Simulation summary

hybrid DFT (HSE06) predicts that a chlorine-for-oxygen substitution (Cl_O) in baddeleyite (ZrO₂) (charge +2, spin 1/2, on the O site with 3 Zr at a mean 2.09 Å, about C1 symmetry, nucleus: Zr with 6 O at 2.03 to 2.20 Å and 1 Cl at 2.48 Å, 4.2 Å from the atom with the most spin) (remark: this charge is never the stable one) has a ⁹¹Zr quadrupole coupling constant C_Q of -30.5 MHz, an EFG asymmetry (V_xx − V_yy)/V_zz of 0.82, a N↑ − N↓ in the atom's Voronoi cell of 0.000 electrons and a N_d↑ − N_d↓ in the atom's PAW sphere of -0.001 electrons.